DFT results

[DFT-PBEsol] CoB (space group Pnma): fully quasi-harmonic average linear thermal expansivity at 300 K using the PBEsol functional = 7.5 ×10⁻⁶ K⁻¹, PBEsol share of the thermal expansion from γ > 0 modes offset by γ < 0 modes at 300 K = 0.00 %